First-principles data

YMgCrS$_{4}$ (space group Imma) / r2SCAN meta-GGA / largest spin moment within a sphere: 2.81 μB / best other order less best altermagnet: -24 meV per magnetic atom
monoclinic Sr2CoMoO6 (space group #12) / r2SCAN+U / largest spin moment within a sphere: 2.61 μB
Rb$_{2}$Cu(CO$_{3}$)$_{2}$ (space group C2/m) / r2SCAN+U / largest spin moment within a sphere: 0.66 μB
Hf3Co2RhGa3 (space group P-62m) / r2SCAN meta-GGA / largest spin moment within a sphere: 0.95 μB / mean spin splitting in the top 1 eV of filled states: 0.013 eV / mean spin splitting in the bottom 1 eV of empty states: 0.005 eV / largest spin polarisation of a current: 0.0 % / best other order less best altermagnet: 9.7 meV per magnetic atom
SrCa$_{2}$IrO$_{6}$ (space group P2$_{1}$/c) / r2SCAN meta-GGA / largest spin moment within a sphere: 1.18 μB / best other order less best altermagnet: -6.9 meV per magnetic atom
BaRu3O9 (space group P21/m) / r2SCAN meta-GGA / largest spin moment within a sphere: 0.98 μB / best other order less best altermagnet: -25 meV per magnetic atom
Ti$_{4}$Nb$_{3}$ (space group I4/mmm) / r2SCAN meta-GGA / largest spin moment within a sphere: 1.01 μB
In$_{2}$CrZr$_{2}$Se$_{6}$ (space group C2/m) / r2SCAN+rVV10 / largest spin moment within a sphere: 3.39 μB